Mo2N3 [P63/mcm], (0001) surface
functional: r2SCAN+rVV10
WF: 4.4 eV

ScRhB2 [Pnma], (100) surface
functional: r2SCAN
WF: 2.9 eV

monoclinic WSi$_2$ [C2/m], (010) surface plane
functional: r2SCAN
WF: 4.2 eV
experiment: WSi2 (I4/mmm): work function 4.7 eV (approximate mid-value of reported values)

orthorhombic Cr$_3$B$_2$ [Cmmm], (111) surface plane
functional: r2SCAN
WF: 5.0 eV

hexagonal NaU$_2$Hf$_4$P$_7$ [P6$_3$/mmc], (0001) surface plane
functional: r2SCAN
WF: 1.7 eV

C16 Zr$_2$Ni [I4/mcm], (310) surface plane, no spin
functional: r2SCAN
WF: 3.6 eV

CrNb4S4 [I4/m], (100) surface
functional: r2SCAN
WF: 3.9 eV

Y5Ta2O12 [C2/m], (11-1) surface
functional: r2SCAN
WF: 2.8 eV

V8GaSi7As8 [P-4m2], (001) surface
functional: r2SCAN
WF: 5.1 eV

Rh5Zn2In5 [Pmn21], (010) surface
functional: r2SCAN+rVV10
WF: 4.6 eV

ScWOs [Imma], (013) surface
functional: r2SCAN
WF: 4.0 eV

rhombohedral ZrRe$_2$ [R-3m], (01-15) surface plane
functional: r2SCAN
WF: 3.8 eV